First-principles data

Calculations on gaseous MoOCl(NEt2) (name: chloro(diethylamido)oxomolybdenum) with ωB97X-D3(BJ) (remark: a ground state's spin is unsure) yield a Mo-O distance of 1.661 Å, a Mo-Cl distance of 2.305 Å, a Mo-N distance of 1.939 Å, a Cl-Mo-N angle of 116 degrees, a Cl-Mo-O angle of 118 degrees and a N-Mo-O angle of 120 degrees.
Calculations on gaseous MoOCl⁻ (triplet, anion of: chlorooxomolybdenum) with ωB97X-D3(BJ) (remark: a ground state's spin is unsure) yield a Mo-O distance of 1.687 Å, a Mo-Cl distance of 2.345 Å and a Cl-Mo-O angle of 136 degrees.